| Compound | Symmetry | System | Functional | Result |
|---|---|---|---|---|
| TiSiC2 | P3m1 | at 12 GPa | GGA-PBEsol | softest optical mode frequency at q = 0 (negative if unstable) 220.4 cm-1; direction-averaged lattice contribution to the thermal conductivity at room temperature 81.04 W m-1 K-1; basal-plane (⊥ c) lattice thermal conductivity at room temperature 93.52 W m-1 K-1; c-axis lattice thermal conductivity at room temperature 56.07 W m-1 K-1; Tr(κL)/3 at room temperature with zero isotopic mass variance 86.26 W m-1 K-1 |
| Zr₂SnS₆ | No. 12 | - | r2SCAN+rVV10 | softest optical mode frequency at q = 0 (negative if unstable) 55.31 cm-1 |